Computed values

C15H7FO2 in P-1, triclinic by r2SCAN+rVV10 -> hole mass (along a) 4.3 m_e, hole mass (at 6° from c) 24 m_e
Na2CdMnCl6 in R3 by r2SCAN+U -> hole mass (in the ab plane) 1.8 m_e, hole mass (along c) 1.3 m_e
As2 Co2 O8 Sr1 in R-3, rhombohedral by r2SCAN+U -> hole mass (in the ab plane) 11 m_e
ordered Sr0.5Ca0.5CuF4 in I-4, tetragonal by r²SCAN -> hole mass (in the ab plane) 24 m_e
K1 Na1 Np1 O3 in P2_1/m, monoclinic by r²SCAN -> hole mass (along b) 3.9 m_e
O12 P2 Se1 Zr2 in Cc, monoclinic by r²SCAN -> hole mass (along c) 2.5 m_e, hole mass (along b) 18 m_e
Be1 Cl4 K1 Na1 in P2_1/m, monoclinic by r2SCAN+rVV10 -> hole mass (along b) 1.2 m_e, hole mass (at 6° from [101]) 9.5 m_e, hole mass (at 10° from [10−1]) 32 m_e
rhombohedral AlF3 by r²SCAN -> hole mass (in the ab plane) 6.6 m_e, hole mass (along c) 4.1 m_e
I6 Rb1 Sn1 Tm1 in P312, trigonal by r2SCAN+rVV10 -> hole mass (in the ab plane) 5.0 m_e, hole mass (along c) 3.8 m_e
Br8 Cd1 Tl2 U1 in P2/m, monoclinic by r2SCAN+U -> hole mass (at 6° from c) 1.8 m_e, hole mass (along b) 4.9 m_e, hole mass (at 6° from the normal to the bc plane) 5.2 m_e
Bi1 Cr1 Ge1 O6 in P4_2nm, tetragonal by r2SCAN+U -> hole mass (in the ab plane) 3.2 m_e
ordered Ba0.5Sr1.5PBr in Cm, monoclinic by r2SCAN+rVV10 -> hole mass (along b) 3.2 m_e, hole mass (at 4° from c) 4.2 m_e, hole mass (at 4° from the normal to the bc plane) 9.5 m_e
ordered InTe0.5Se0.5 in P-6m2, hexagonal by r2SCAN+rVV10 -> hole mass (in the ab plane) 1.3 m_e, hole mass (along c) 0.090 m_e
BaNbO2N in P4mm by r²SCAN -> hole mass (in the ab plane) 6.0 m_e, hole mass (along c) 0.28 m_e
CaCoCl4 in Cmcm by r2SCAN+U+rVV10 -> hole mass (along a) 2.7 m_e, hole mass (along c) 4.8 m_e
RbErP2Se7 in C2 by r2SCAN+rVV10 -> hole mass (at 4° from [101]) 0.60 m_e, hole mass (along b) 2.1 m_e, hole mass (at 13° from [10−1]) 11 m_e
SrCu(SO4)2 in P-1 by r²SCAN -> hole mass (at 15° from the normal to the ac plane) 6.1 m_e, hole mass (at 15° from a) 26 m_e
Ac2MnSnO6 in C2/m by r2SCAN+U -> hole mass (at 3° from the normal to the bc plane) 0.92 m_e, hole mass (at 3° from c) 1.7 m_e, hole mass (along b) 1.7 m_e
Cu1 Sb1 Se3 Sn1 in P2_1/m, monoclinic by r2SCAN+rVV10 -> hole mass (along b) 0.14 m_e, hole mass (at 5° from the normal to the bc plane) 0.49 m_e, hole mass (at 5° from c) 1.5 m_e
Bi2 Ca1 S4 in R-3m, rhombohedral by r2SCAN+rVV10 -> hole mass (in the ab plane) 0.93 m_e, hole mass (along c) 2.3 m_e
Fe1 Mn4 O8 in C2/m, monoclinic by r2SCAN+U -> hole mass (at 9° from the normal to the bc plane) 0.55 m_e, hole mass (along b) 1.7 m_e, hole mass (at 9° from c) 2.5 m_e
EuMg2Sb2 in P-3m1 by r2SCAN+rVV10 -> hole mass (in the ab plane) 1.9 m_e, hole mass (along c) 38 m_e
Hg1 Se4 Sn1 Tl2 in I-42m, tetragonal by r2SCAN+rVV10 -> hole mass (in the ab plane) 0.39 m_e, hole mass (along c) 1.4 m_e
Ba4 Br6 O1 in P6_3mc, hexagonal by r2SCAN+rVV10 -> hole mass (in the ab plane) 8.4 m_e, hole mass (along c) 22 m_e
Ca5Mn4O9 in Cm by r2SCAN+U -> hole mass (along b) 6.9 m_e, hole mass (along c) 19 m_e, hole mass (normal to the bc plane) 29 m_e
chopinite Mg3(PO4)2 in P2_1/c, monoclinic by r²SCAN -> hole mass (at 4° from c) 2.2 m_e, hole mass (at 4° from the normal to the bc plane) 4.8 m_e, hole mass (along b) 7.9 m_e
MgGe2O5 in C2/c by r²SCAN -> hole mass (at 18° from the normal to the ab plane) 1.5 m_e, hole mass (along b) 6.6 m_e, hole mass (at 18° from a) 6.6 m_e
Br4 K2 Pb1 in Cmmm, orthorhombic by r2SCAN+rVV10 -> hole mass (along b) 2.8 m_e, hole mass (along c) 2.9 m_e, hole mass (along a) 5.8 m_e
Cr1 Fe1 O3 in R-3, rhombohedral by r2SCAN+U -> hole mass (in the ab plane) 4.0 m_e, hole mass (along c) 3.7 m_e
MnAsO4 in Pnc2 by r2SCAN+U -> hole mass (along b) 5.2 m_e, hole mass (along c) 6.5 m_e, hole mass (along a) 7.2 m_e
La4 O24 Te3 Ti5 in P1, triclinic by r²SCAN -> hole mass (at 20° from [101]) 4.1 m_e, hole mass (at 8° from [1−1−1]) 9.9 m_e, hole mass (at 21° from [110]) 26 m_e
O6 Ra1 Ru2 in P-31m, trigonal by r²SCAN -> hole mass (in the ab plane) 0.89 m_e, hole mass (along c) 3.3 m_e